DFT results

[SevenNet-0 (machine-learned potential)] Pb2Se3Sn (P-3m1): mean atomic volume = 29 A^3/atom
[GGA-PBEsol] O8Ru3W (C2/m), -4.5% biaxial strain in the (010) plane: mean atomic volume = 10 A^3/atom
[GGA-PBE] Ba2CrSi3 (Pnma): calculated E_g sampled on the k-grid (possibly larger than the full-zone gap, set to 0 when less than 0.1 eV) = 0.00 eV
[GGA-PBEsol] Cd3S5SeZn3 (P3m1), +2% uniaxial strain along [11-20]: reciprocal of the direction-averaged inverse hole effective mass = 0.339 m_0, energy relative to the unstrained structure = 1.574 meV/atom, uniaxial stress (tension positive) = 1.198 GPa